Calculated properties

Crystal	Symmetry	Case	Theory	Remark	Result
tetragonal Au5PbGe	#123	-	r2SCAN	-	ΔEf 0.07 eV atom⁻¹
monoclinic Hf2SnO	#9	-	r2SCAN	-	density of states N(E) averaged over approximately EF ± 0.2 eV 0.235 states/eV per atom; Hill shear modulus 49.97 GPa; VRH-averaged elastic modulus E 133.5 GPa; Poisson's ratio (Voigt–Reuss–Hill average) 0.336; aggregate compressional wave velocity VP 4.243 km s⁻¹; shear sound speed (polycrystalline) 2.110 km s⁻¹
tetragonal AgGaGeSe4	#82	-	r2SCAN	-	compression modulus 36 GPa
monoclinic NaAgCo2O3	#15	-	PBE+U	-	atomic volume 13.0 Å³ per atom
Zr3CuP	Cmcm	-	BEEF-vdW	-	ΔEf -0.59 eV atom⁻¹
rhombohedral MgAlInSnO6	#146	-	r2SCAN+rVV10	-	ΔEf -2.53 eV atom⁻¹
rhombohedral V2Fe2Co3	#160	-	SevenNet-0 (machine-learned potential)	-	compression modulus 215 GPa
LiY2RuO6	P21/c	on the lattice of LiLa2RuO6	PBEsol	-	computed E_gap 0.32 eV
Ba2CoOsO6	Fm-3m	-	PBEsol	-	magnetization M 0.40 μB per atom
monoclinic SrBi2O4	#12	-3% (100) biaxial strain	r2SCAN+D3(BJ)	-	computed lowest direct bandgap 3.271 eV
orthorhombic ordered Cd0.25Mg0.75O	#25	-	HSE06	-	ΔEf -2.29 eV atom⁻¹
tetragonal Pt3Ag2Cu2	#107	-	optB88-vdW	-	atomic volume 15.1 Å³ per atom
tetragonal AuZn2Sn	#123	-	HSE06	doubtful: it includes the strain energy of another functional's geometry	ΔEf 0.03 eV atom⁻¹
hexagonal Co4NiCu	#174	-	LDA	-	lowest optical phonon frequency at Γ (imaginary shown as negative) 159.1 cm⁻¹
RhCo3P	Pm-3m	-	PET-OMat-S (machine-learned potential)	-	ΔEf 0.41 eV atom⁻¹
monoclinic KTlO	#12	uniaxial strain ε = -3.6% along [010]	GW (G₀W₀@HSE06)	-	computed E_gap 2.38 eV